Calculated properties

Task: estimate the PBE0-D3(BJ) on r²SCAN+rVV10 geometries result for the reaction Si-CH3 + H2O → Si-OH + CH4 of one molecule with one Si-CH3 bond in organosilicate glass (SiCOH) with one methyl group to three Si (modelled as Si30C10O55H30) (at one 1.83 Å bond picked as typical, with the attacked Si bonded to O at 1.61, O at 1.62, O at 1.64 and C at 1.83 Å, and the leaving C to 3 H and 1 Si at angles of 110°, 111° and 112° to the bond) (remark: barely checked against measurements; the glass is a bond-switching model; probably about 0.2 eV too low, to judge by coupled cluster on molecules).
Answer: relative TS energy ΔE$_{TS}$ (w.r.t. the gas-phase reactant and guest-free glass) 1.90 eV and transition-state energy above the molecule's lowest state beside the bond 2.15 eV

Q: What does DFT-PBEsol give for the step running along the [010] direction on the (100) facet of copper in Fm-3m, #225 (one atomic layer in height, derived from (301) without reconstruction, steps separated by terraces of width 5.3 Å)?
A: The reduction in step energy per period due to relaxation is 51 meV, the number of missing neighbors within 3.03 Å per step period, in excess of those of the terraces is 2, the translational period parallel to the ledge is 3.57 angstrom and the height difference between adjacent terraces is 1.78 angstrom.

Task: estimate the DFT-r2SCAN result for ordered Mg$_{0.5}$Zn$_{0.5}$Ag in Fm-3m, #225 (remark: not checked against measurements).
Answer: Fermi surface area (both spin channels included) 34.7 Å⁻², average Fermi velocity 14.4 ×10⁵ m/s and electronic density of states at the Fermi energy, N(E$_{F}$) 0.251 states/(eV atom)

Task: estimate the DFT-r2SCAN result for Heusler Ni2HfAl in Fm-3m (remark: not checked against measurements).
Answer: Fermi surface area (both spin channels included) 32.3 Å⁻², average Fermi velocity 4.38 ×10⁵ m/s and electronic density of states at the Fermi energy, N(E$_{F}$) 0.666 states/(eV atom)

Task: estimate the LC-ωPBE-D3(BJ)/SMD//B3LYP-D4 result for the conversion of Si(OH)$_{3}$(OCH$_{2}$CH$_{3}$) and H$_{2}$O to CH$_{3}$CH$_{2}$OH and Si(OH)$_{4}$ in an aqueous medium (non-ionized species at 1 mol·L⁻¹ in pure water, solvent not modeled explicitly) (remark: checked against only a few measurements).
Answer: Gibbs free energy of reaction at 25 °C -8.9 kJ/mol

Task: estimate the r²SCAN+rVV10 result for one Sb atom on free-standing graphene with a six-atom hole (one ring) whose 6 rim atoms each carry one F (remark: this method missed its lab check; a lower state that displaces an atom of the sheet isn't counted; a site away from the opening is lower).
Answer: binding energy at the most stable site, relative to the free atom (positive = bound) 0.11 eV, lowest-energy-site energy with respect to bulk antimony 2.68 eV and relative energy of the deepest site (zero: adatom on pristine sheet) 0.06 eV

Task: estimate the rev-vdW-DF2 result for CH* → C* + H* on Ir(211) (remark: not checked against measurements).
Answer: reaction energy at infinite separation of the adsorbed species 0.05 eV

Task: estimate the DFT-r2SCAN result for He bound to the Sc vacancy in scandium trialuminide in Pm-3m, #221 (helium with 12 Al in its first coordination shell) (remark: rough, from a coarse k-mesh).
Answer: defect relaxation volume -2.9 Å^3

Task: estimate the ωB97M-V//ωB97X-D3(BJ) result for the gas-phase dissociative ionization e⁻ + MoBr(CO)2 → Mo(CO)2 + Br⁺ + 2 e⁻ (remark: not checked against measurements; a ground state's spin is unsure).
Answer: thermochemical threshold at 0 K 15.51 eV

Task: estimate the harmonic transition-state theory on r²SCAN+rVV10//rev-vdW-DF2 result for the surface reaction MoF$_{5}$* + Si* → MoF$_{4}$* + SiF* on the Si-terminated Mo$_{3}$Si(110) surface (remark: the same calculation in rev-vdW-DF2 missed its lab check on barriers; a bond is so stretched that an adsorbate may be little more than its pieces; the path may rise further; only an estimate, as no saddle converged).
Answer: log10 of the site-normalized backward rate constant in s⁻¹ at unit coverages, 300 °C -1.9

Task: estimate the HSE06 on r²SCAN geometries result for an O atom (bonded to 3 In; 1.74 Å from the defect) at interstitial H (charge +1; as a hydroxyl; nearest metals In at 2.6 Å, In at 2.7 Å, In at 2.7 Å, In at 2.8 Å and In at 3.0 Å) in amorphous InZnO_x (In/Zn = 5/1) (remark: such values missed their lab check; a learned potential made the glass; the sign means little, as η is near 1).
Answer: ¹⁷O QCC (C_Q) 4.05 MHz

Q: What does RPBE ΔSCF on r²SCAN+rVV10 geometries give for a surface Ru atom (bonded to H, 6 Al and 4 Ru, and to C of the adsorbate; 0.1 Å above the adsorbate-free surface's top heavy atom) beside reacted AlMe2(OiPr) (split into C4H10AlO (on Al and Ru) and CH3 (on Ru)) on clean RuAl(110) (θ = 1.00 nm⁻²) (remark: its lab check passed, but had no case like this; other products may be lower)?
A: The binding energy offset of the ruthenium 3d5/2 photoemission peak from the substrate's own peak is 0.11 eV.

Q: What does a mean-field microkinetic model on r²SCAN+rVV10//rev-vdW-DF2 (worse than guessing on published processes) give for IrAl thermal ALD on Al/Ir-terminated IrAl(110) using IrH(PF$_{3}$)$_{4}$ followed by Al(CH$_{3}$CH(CH$_{2}$)CH$_{3}$)3 (doses: 10 Pa for 2 s then 100 Pa for 10 s, with 5 s purges) (remark: this model missed its lab check; growth from the precursor alone may be false; no growth of IrAl, with solid C favoured; that may be false, as this functional puts deposition too far uphill)?
A: The net number of Al atoms deposited per unit area per cycle at 100 °C is 0.00 atoms/nm², the net number of Ir atoms deposited per unit area per cycle at 100 °C is 0.00 atoms/nm², the net number of Al atoms deposited per unit area per cycle at 200 °C is 0.00 atoms/nm² and the net number of Ir atoms deposited per unit area per cycle at 200 °C is 0.00 atoms/nm².

Q: What does r²SCAN-D4//ωB97X-D3(BJ) give for the H⁻ + SiH$_{2}$(OSiH$_{3}$)⁺ ion-pair channel of gas-phase (SiH$_{3}$)$_{2}$O under electron impact (remark: not checked against measurements)?
A: The thermochemical threshold at 0 K is 10.33 eV.

Q: What does PBE0-D3(BJ)//ωB97X-D3(BJ) give for dissociative electron attachment to gas-phase InBr$_{2}$ yielding Br⁻ and InBr (remark: not checked against measurements)?
A: The thermochemical threshold at 0 K is -1.72 eV.

Q: What does ωB97M-V/SMD//B3LYP-D4 with no outer waters give for the [Au(C$_{2}$H$_{8}$N$_{2}$)(H$_{2}$O)$_{2}$]³⁺ complex in water (square planar, singlet, ligand bound by 2 amine N; ligand, in any protonation state: ethylenediamine)?
A: The E$_{HOMO}$ is -12.817 eV, the ε$_{LUMO}$ (orbital may be diffuse) is -2.295 eV, the continuum solvation free energy ΔG$_{solv}$ is -1953.5 kJ/mol and the dipole moment μ about the centre of mass is 1.33 D.

Q: What does DFT-PBEsol give for a 4-atom W cluster on fluorinated α-Al2O3(0001), with 15.3 bridging F per nm² (lowest form found, unreacted with the surface) (remark: the same calculation in r2SCAN+rVV10 missed its lab check)?
A: The energy gain per atom on clustering of isolated adatoms (positive if clustering is favorable) is 4.34 eV, the adatom detachment energy (one atom, final state an isolated adatom) is 6.14 eV, the E$_{form}$ per atom (vs. bulk metal) is 4.79 eV, the mean adsorption energy per atom relative to free atoms (positive = exothermic) is 4.36 eV and the E$_{frag}$ (2 + 2 atoms, fragments adsorbed) is 6.60 eV.

Task: estimate the B3LYP-D4/C-PCM result for the first transition state in the aqueous cleavage of the Si-Ge bond of SiH(SiH3)2-GeH3 (a cluster model of SiGe) by HF2⁻ (3 further explicit waters, etchant at 1 mol/L, associative path; at this point: Si-F forms).
Answer: d(Si–Ge) for the bond to the leaving group 2.506 angstrom, magnitude of the imaginary frequency ν‡ 38 cm^-1, Si···F distance for the bond being formed 2.040 angstrom and ∠(incoming group···central atom–leaving group) 176 °

Task: estimate the rev-vdW-DF2 result for Co(CO)(NO) adsorbed on Co(0001) (remark: this method missed its lab check; a ligand is bound by another atom than usual).
Answer: ΔE$_{form}$, energy zero set by solid Co and CH$_{4}$, H$_{2}$O, NH$_{3}$ and H$_{2}$ gases 3.37 eV

Task: estimate the r²SCAN-D4/SMD//B3LYP-D4 with 12 explicit outer waters result for the reaction [NbOF$_{3}$(H$_{2}$O)$_{2}$] + HF ⇌ [NbF$_{4}$(OH)(H$_{2}$O)] + H$_{2}$O in aqueous solution (remark: not checked against measurements, and ωB97M-V/SMD's mean absolute error on binding constants is 1.8 log units; a species often fell apart among outer waters).
Answer: logarithm of the equilibrium constant (log_10 K) at 25 °C 0.7

Q: What does r²SCAN+rVV10 give for a free-standing (001) film of 6 cation layers cut from tetragonal (P42/nmc) Hf0.5Zr0.5O2 (indexed on a 3.6 × 3.6 × 5.2 Å cell, Hf and Zr in alternate planes, with 1 × (O replaced by NH) on each face per 26 Å² cell) (remark: not checked against measurements)?
A: The layer-resolved ECoN averaged over both slab faces, cation layer 1 from the surface is 4.8, the layer-resolved ECoN averaged over both slab faces, cation layer 2 from the surface is 6.0 and the layer-resolved ECoN averaged over both slab faces, cation layer 3 from the surface is 6.3.

Task: estimate the rev-vdW-DF2 result for Ru(hfac)2(CO)2 adsorbed on Ru(0001) (hfac: hexafluoroacetylacetonate) (remark: this method missed its lab check).
Answer: binding energy to the surface (negative if bound) -3.35 eV and ΔE$_{form}$, energy zero set by solid Ru and CH$_{4}$, H$_{2}$O, HF and H$_{2}$ gases 19.74 eV

Task: estimate the LAK on r²SCAN geometries result for an In atom (bonded to 5 O; 3.81 Å from the defect) at interstitial H (charge -1; as H on metal; nearest metals In at 1.9 Å, In at 1.9 Å, In at 2.5 Å, In at 2.8 Å and Zn at 3.3 Å) in amorphous InGaZnO_x (In/Ga/Zn molar ratio 5/1/3) (remark: such values missed their lab check, which had only other elements; a learned potential made the glass; usually not the lowest form at this charge).
Answer: indium-115 quadrupolar coupling C_Q 144 MHz

Q: What does ωB97M-V//ωB97X-D3(BJ) give for HO$_{2}$⁻(g) → OH(g) + O⁻(g) (parent molecule: hydroperoxyl radical) (remark: not checked against measurements)?
A: The energy change on dissociation at 0 K is 2.32 eV.